First-principles data

With r²SCAN+SOC, we obtain for a neutral palladium-on-zinc antisite defect in Pd2AuZn [P4/mmm, #123] (32-atom cell, μi = μi(pure element)) (remark: doubtful: it includes the strain energy of another functional's geometry) an E_form of 1.30 eV.

Calculations on a neutral magnesium-on-palladium antisite defect in Mg4PdAg2 [R-3m, #166] (28-atom cell, μi = μi(pure element)) with MACE-MPA-0 (machine-learned potential) yield an E_form of 1.51 eV.

With BLYP, we obtain for a neutral magnesium-on-gold antisite defect in Mg7Au2In [I4/mmm, #139] (50-atom cell, μi = μi(pure element)) (remark: doubtful: it includes the strain energy of another functional's geometry) an E_form of 2.90 eV.

With r²SCAN+SOC, we obtain for a neutral indium-site vacancy in Au3Ag2In [P-6m2, #187] (24-atom cell, μi = μi(pure element)) (remark: doubtful) an E_form of -0.18 eV.

Calculations on a neutral Hf vacancy (site 1 of 4) in Hf4TiS4Se6 [P3m1] (45-atom cell, from the pure elements) with SevenNet-l3i5+D3(BJ) (machine-learned potential) yield an E_form of 7.34 eV.

With r2SCAN, we obtain for a neutral nickel-site vacancy in LaNiGa [P6_3/mmc, #194] (24-atom cell, μi = μi(pure element)) an E_form of 1.06 eV.

Calculations on a neutral copper-on-niobium antisite defect in NbCu2 [P6_3/mmc, #194] (36-atom supercell, Cu-rich conditions) with PET-MAD-S 1.6 (machine-learned potential) yield an E_form of 0.24 eV.

With r²SCAN+SOC, we obtain for a neutral strontium-on-bismuth antisite defect in Sr6PtBi2 [P-62m, #189] (27-atom cell, μi = μi(pure element)) (remark: doubtful: it includes the strain energy of another functional's geometry) an E_form of 3.99 eV.

Calculations on a neutral W vacancy (6-fold site) in Ta2WAlC2 [P3m1] (48-atom cell, from the pure elements) with HSE06 (remark: doubtful: it includes the strain energy of another functional's geometry) yield an E_form of -0.18 eV.

Calculations on a neutral Cr vacancy in CrRh2Sn [I4/mmm] (32-atom cell, from the pure elements) with r2SCAN yield an E_form of 1.41 eV.

With HSE06, we obtain for a neutral S vacancy (next to 4 In) in MgSnIn4S8 [R3m] (28-atom cell, from the pure elements) (remark: doubtful: it includes the strain energy of another functional's geometry) an E_form of 2.06 eV.

Calculations on a neutral Li vacancy in LiTiNO [Pmmn] (32-atom cell, from the pure elements) with SevenNet-0+D3(BJ) (machine-learned potential) yield an E_form of 2.93 eV.

With rev-vdW-DF2, we obtain for a neutral Ir vacancy (5-fold site) in La2TiIr3Si4 [P-4m2] (30-atom cell, from the pure elements) (remark: doubtful: it includes the strain energy of another functional's geometry) an E_form of 2.18 eV.

Calculations on a neutral hafnium-on-indium antisite defect in Hf6PdIn2 [P-62m, #189] (27-atom cell, μi = μi(pure element)) with vdW-DF3-opt2 (remark: doubtful: it includes the strain energy of another functional's geometry) yield an E_form of 0.53 eV.

With HSE06, we obtain for a neutral helium interstitial in RuAgO4 [C2/c, #15] (24-atom cell, μi = μi(pure element)) (remark: doubtful: it includes the strain energy of another functional's geometry) an E_form of 1.03 eV.

Calculations on a neutral silicon-site vacancy (site 2 of 4) in ZrMoSi4C6 [Pmm2, #25] (48-atom cell, μi = μi(pure element)) with PBEsol yield an E_form of 5.73 eV.

With PET-OMat-S (machine-learned potential), we obtain for a neutral indium-site vacancy (next to 6 As) in In4PAs3 [R-3m, #166] (32-atom cell, μi = μi(pure element)) an E_form of 1.46 eV.

With rev-vdW-DF2, we obtain for a neutral iridium-site vacancy in TaIrCoAl [R3m, #160] (32-atom cell, μi = μi(pure element)) (remark: doubtful: it includes the strain energy of another functional's geometry) an E_form of 2.57 eV.

Calculations on a neutral Cu vacancy in HfPd5Cu2 [C2/m] (32-atom cell, from the pure elements) with PBEsol yield an E_form of 1.21 eV.

Calculations on a neutral phosphorus-on-arsenic antisite defect (site 1 of 2) in In6P3As2Sb [P1, #1] (36-atom cell, μi = μi(pure element)) with HSE06 (remark: doubtful: it includes the strain energy of another functional's geometry) yield an E_form of 0.06 eV.

With PBEsol, we obtain for a neutral Ge-on-S antisite (site 3 of 4) in KLaGeS4 [P21] (28-atom cell, from the pure elements) an E_form of 3.48 eV.

Calculations on a neutral sulfur-on-bismuth antisite defect in Y5Bi4S [I4/m, #87] (30-atom cell, μi = μi(pure element)) with HSE06 (remark: doubtful: it includes the strain energy of another functional's geometry) yield an E_form of -1.47 eV.

Calculations on a neutral O vacancy (site 4 of 6) in RbMnO2 [P-1] (24-atom cell, from the pure elements) with HSE06 (remark: not the ground state; doubtful: the run may have ended in a false, metastable or unconverged electronic or spin state) yield an E_form of 4.28 eV.

Calculations on a neutral iridium-on-calcium antisite defect (15-fold site) in Ca3Ir2Si4 [C2/m, #12] (27-atom cell, μi = μi(pure element)) with HSE06 (remark: doubtful: it includes the strain energy of another functional's geometry) yield an E_form of 1.92 eV.